| compound | case | theory | remark | result |
|---|---|---|---|---|
| scission of surface-bound Ru(CH₂CHCHCH₂)(CO)₃ into surface-bound Ru(CO)₃ and CH₂CHCHCH₂ on Ru(0001) predosed with O to 10.1 atoms/nm² | 1.59 nm² cell | harmonic transition-state theory on rev-vdW-DF2 | this method missed its lab check on clean surfaces' barriers; a ligand is bound by another atom than usual; the barrier may be too high, as the path starts above the reactants' lowest state; only an estimate, as no saddle converged; may be too fast, as any rise to the separated fragments isn't counted | log10(kf/s⁻¹) at 200 °C 7.9; log10(kf/s⁻¹) at 300 °C 9.4; log10(kf/s⁻¹) at 400 °C 10.5 |
| the reaction CH2CHCHC* → CHCHCHC* + H* on Rh(100) | - | harmonic transition-state theory on optB88-vdW//rev-vdW-DF2 | the same calculation in rev-vdW-DF2 missed its lab check on barriers | log10(kf/s⁻¹) at 200 °C 9.7; log10(kf/s⁻¹) at 300 °C 10.3; log10(kf/s⁻¹) at 400 °C 10.8; 300 °C reverse rate constant per site at unit coverages, log10(k/s⁻¹) 8.1 |
| SiH(CH₃)₃* → Si(CH₃)₃* + H* on Mo(110) already carrying 10.7 × 10¹⁴ F adatoms/cm² | 1.12 nm² cell | harmonic transition-state theory on r2SCAN+rVV10//rev-vdW-DF2 | the same calculation in rev-vdW-DF2 missed its lab check on clean surfaces' barriers; the layer rearranges into a higher form than its reference, and a lower one may exist; the layer has a lower arrangement that the search missed; may be too fast, as any rise to the separated fragments isn't counted | log10(kf/s⁻¹) at 200 °C 10.9; log10(kf/s⁻¹) at 300 °C 11.1; log10(kf/s⁻¹) at 400 °C 11.2 |
| reaction of adsorbed Ir(CH₂CHCH₂)₃ with adsorbed O to give adsorbed Ir(CH₂CHCH₂)₂ and adsorbed CH₂CH(CH₂)O on Ir(211) pre-covered with 7.7 O atoms per nm² | 1.82 nm² cell | harmonic transition-state theory on optB88-vdW//rev-vdW-DF2 | the same calculation in rev-vdW-DF2 missed its lab check on clean surfaces' barriers; the barrier may be too low, as DFT didn't follow the whole path; DFT didn't follow the whole path; may be too fast, as any rise to the separated fragments isn't counted | lg(kf/s⁻¹) at 200 °C, site-normalised, unit coverages -17.4; lg(kf/s⁻¹) at 300 °C, site-normalised, unit coverages -12.0; lg(kf/s⁻¹) at 400 °C, site-normalised, unit coverages -8.2 |
| reaction iPr-dad* → CH3CH(CH3)NCHCH* + CH3CH(CH3)N* on Al-terminated NiAl(100) | iPr-dad: 1,4-diisopropyl-1,4-diazabutadiene | harmonic transition-state theory on r2SCAN+rVV10//rev-vdW-DF2 | the same calculation in rev-vdW-DF2 missed its lab check on barriers | log10(kf/s⁻¹) at 200 °C 7.0; log10(kf/s⁻¹) at 300 °C 8.1; log10(kf/s⁻¹) at 400 °C 8.9; 300 °C reverse rate constant per site at unit coverages, log10(k/s⁻¹) 0.1; log10 of the reactive sticking coefficient at 300 °C 0.0 |